Computed values

formula & system & method & remark & molecular ΔE$_{ads}$ (negative for binding) [eV] \\
\hline
β-Si$_3$N$_4$(0001) with mixed OH/NH termination (6.0 and 6.0 groups per nm², respectively) & tetrakis(ethylmethylamido)hafnium adsorbed, 1.50 nm² surface unit cell & rev-vdW-DF2//r2SCAN+rVV10 & not checked against measurements; the slab has a lower form & -1.01 \\
silicon (100) surface, 2×1 dimer reconstruction, with one hydrogen atom on each dimer atom & Hf(NO3)4 adsorbed, 1.18 nm² surface unit cell & HSE06-D3(BJ)//r2SCAN+rVV10 & not checked against measurements; a lower, reacted state exists & -0.57 \\
hydroxylated m-ZrO$_2$($\bar{1}$11) slab carrying 4.5 bridging OH per nm² & tetrakis(dimethylamido)zirconium adsorbed, 1.33 nm² surface unit cell & HSE06-D3(BJ)//r2SCAN+rVV10 & not checked against measurements; includes a rearrangement of the surface & -3.25 \\
bare ruthenium(0001) & trihydrido(trimethylamine)aluminium adsorbed on a full inhibitor layer of aniline (bound by aniline → C6H6N* + ½ H2; 1.9 per nm²), 1.57 nm² surface unit cell & optB88-vdW//r2SCAN+rVV10 & not checked against measurements & -3.09 \\